First-principles data

Compound & Space group & Theory & Remark & Polycrystalline P-wave velocity [km/s] & S-wave velocity of the polycrystalline material [km/s] & Debye temperature from elastic wave velocities [K] \\
\hline
Ba2CuAgO8 & P1 & GGA-PBEsol & doubtful: it relaxed to a cell whose proportions differ from the given one's by over 8% & 3.643 & 1.764 & 239.7 \\